DFT results

| Compound | System | Method | Remark | C_Q(¹¹⁵In) [MHz] |
|---|---|---|---|---|
| melt-quenched amorphous InGaZnO4 (quench rate 3 K/ps) | In atom (bonded to 6 O; 3.88 Å from the defect) at interstitial H (charge -1; as a hydroxyl; nearest metals Ga at 2.4 Å, Zn at 2.6 Å, Ga at 2.6 Å, In at 2.7 Å and In at 2.9 Å) | LAK on r2SCAN geometries | such values missed their lab check, which had only other elements; a learned potential made the glass; metals trap two of the electrons, and in HSE06 such forms are almost never as stable as charge +1; includes a lasting rearrangement of the glass | 205 |